crystal & space group & system & experiment & method & remark & result \\
\hline
rhombohedral Ti3WCo8 & R3m, rhombohedral & - & - & revPBE & doubtful: it includes the strain energy of another functional's geometry & formation energy -0.15 eV/atom \\
trigonal MgCdTe2 & P3m1, trigonal & - & - & RPBE & - & volume 36.5 Å³/atom \\
In2B4N3P3 & Cm & - & - & r²SCAN & - & density of states within about 0.4 eV of the Fermi level 0.161 states/eV per atom \\
monoclinic Ag2PbZrS4 & C2/m, monoclinic & - & - & GGA-PBEsol & - & mean distance from the Zr site to its 6 nearest neighbours 2.588 Å \\
rhombohedral FeCo3S8 & R-3, rhombohedral & - & - & GGA-PBEsol & - & lattice constant a 7.607 Å; lattice constant c 9.322 Å; density 5.216 g/cm³; mean distance to the nearest neighbour 2.207 Å \\
monoclinic PdNi3Ge2Si2 & Pm, monoclinic & under biaxial strain of +1.5% in the (010) plane & - & MACE-MPA-0 (machine-learned potential) & - & energy relative to the unstrained cell 2.197 meV/atom; mean in-plane stress, positive in tension 1.750 GPa \\
ScNbSi2 & Pmn21 & -2.4% biaxial strain in the (010) plane & - & PET-MAD-S 1.6 (machine-learned potential) & - & energy relative to the unstrained cell 16.56 meV/atom; mean in-plane stress, positive in tension -6.913 GPa \\
tetragonal K2TaSbO6 & P4/mmm, tetragonal & - & - & GGA-PBEsol & - & lowest optical phonon at the zone centre (negative if imaginary) 72.16 cm⁻¹ \\
hexagonal Zr3C2 & P63/mmc, hexagonal & - & - & r²SCAN & - & volume 15.9 Å³/atom \\
B2 MgAg & Pm-3m & - & C11 = 84 GPa (B2, single crystal, 298 K), C12 = 59.3 GPa (beta', single crystal, 77 K) & GGA-PBE & - & density of states within about 0.2 eV of the Fermi level 0.288 states/eV per atom; mean Fermi velocity 12.63 10⁵ m/s; shear modulus (Hill average) 28.71 GPa; Young's modulus (Hill average) 74.95 GPa; elastic constant C11 81.16 GPa; elastic constant C12 55.54 GPa \\
trigonal SnZrWS6 & P3m1, trigonal & - & - & DFT-LDA & - & density of states within about 0.2 eV of the Fermi level 0.207 states/eV per atom \\
SrSc2TiO6 & P4/mmm & - & - & rigid-ion Morse (force field) & without LO-TO splitting & highest zone-center phonon 925 cm-1 \\